Formula	Symmetry	Theory	Result
Al3NPSb	Cm	MS-B86bl	density of states within about 0.4 eV of the Fermi level 0.130 states/eV per atom
Ti3Rh3Ni2B	P-62m	PBEsol	density of states within about 0.4 eV of the Fermi level 0.507 states/eV per atom; shear modulus (Hill average) 110.2 GPa; Young's modulus (Hill average) 285.2 GPa; elastic constant C11 394.5 GPa; elastic constant C12 172.6 GPa; elastic constant C13 138.5 GPa